{"compound": "rhodium interstitial in amorphous SiBCN with 8% hydrogen", "system": "charge 0, mean over cells", "method": "HSE06 on r²SCAN geometries", "remark": "not checked against measurements; the glass is a bond-switching model; the guest binds to a flaw of the glass in some cells; charge or spin leaves the guest in some cells; may be too low, as a lower state was found", "barrier to migrate 10 Å from its lowest site [eV]": 2.58}
{"compound": "silver interstitial in amorphous HfSiO4", "system": "charge +1, mean over cells", "method": "HSE06 on r²SCAN geometries", "remark": "not checked against measurements; a learned potential made the glass", "barrier to migrate 10 Å from its lowest site [eV]": 1.39}
{"compound": "gallium interstitial in amorphous Al3O3N", "system": "charge +1, mean over cells", "method": "r²SCAN+rVV10 on r²SCAN geometries", "remark": "not checked against measurements; a learned potential made the glass; a lower path may be missing", "barrier to migrate 10 Å from its lowest site [eV]": 3.01}
{"compound": "gallium interstitial in amorphous La2O3", "system": "charge +3, mean over cells", "method": "PBEsol on r²SCAN geometries", "remark": "not checked against measurements; a learned potential made the glass", "barrier to migrate 10 Å from its lowest site [eV]": 3.13}
{"compound": "Sb_i in a-Si:H ([H] = 10 at.%)", "system": "charge +1, mean over cells", "method": "PBEsol on r²SCAN geometries", "remark": "not checked against measurements; a learned potential made the glass; charge or spin leaves the guest in some cells; a saddle is unconfirmed; a lower path may be missing; the glass settles at the lowest site, which raises the barrier", "barrier to migrate 10 Å from its lowest site [eV]": 2.56}
{"compound": "extra Ta atom in organosilicate glass (SiCOH), CH2 bridge fraction 25%", "system": "charge +1, mean over cells", "method": "DD-PBE0 on r²SCAN geometries", "remark": "not checked against measurements; the glass is a bond-switching model; an electronic state is unsure; a saddle is unconfirmed; a lower path may be missing", "barrier to migrate 10 Å from its lowest site [eV]": 4.96}
{"compound": "iridium interstitial in amorphous La2Hf2O7", "system": "charge +1, mean over cells", "method": "r²SCAN+rVV10 on r²SCAN geometries", "remark": "not checked against measurements; a learned potential made the glass; a lower path may be missing", "barrier to migrate 10 Å from its lowest site [eV]": 2.69}
{"compound": "extra Ni atom in H-free amorphous silicon oxycarbide with 9% C", "system": "charge 0, mean over cells", "method": "PBEsol on r²SCAN geometries", "remark": "not checked against measurements; the glass is a bond-switching model", "barrier to migrate 10 Å from its lowest site [eV]": 2.01}
{"compound": "lanthanum interstitial in amorphous Nb2O5", "system": "charge +3, mean over cells", "method": "DD-PBE0 on r²SCAN geometries", "remark": "not checked against measurements; a learned potential made the glass; a lower path may be missing; the glass settles at the lowest site, which raises the barrier", "barrier to migrate 10 Å from its lowest site [eV]": 2.82}
{"compound": "an extra Ag atom in amorphous TiO2", "system": "charge +1, mean over cells", "method": "DD-PBE0 on r²SCAN geometries", "remark": "not checked against measurements; a learned potential made the glass; a lower path may be missing", "barrier to migrate 10 Å from its lowest site [eV]": 1.72}
{"compound": "an extra In atom in amorphous SiOₓ with x = 1.75", "system": "charge +1, mean over cells", "method": "HSE06 on r²SCAN geometries", "remark": "not checked against measurements; the glass is a bond-switching model", "barrier to migrate 10 Å from its lowest site [eV]": 1.15}
{"compound": "amorphous SiO2 with one OH group to six Si, containing one interstitial Ni atom", "system": "charge +1, mean over cells", "method": "r²SCAN+rVV10 on r²SCAN geometries", "remark": "not checked against measurements; the glass is a bond-switching model", "barrier to migrate 10 Å from its lowest site [eV]": 1.00}